Computed values

Formula  Symmetry  System  Method  Phonon thermal conductivity along the c axis at 50 K from r2SCAN Boltzmann transport calculations [W m-1 K-1]
Zn3Ta2O8  C2/c  temperature: 50, grain: 3  r2SCAN meta-GGA  79.43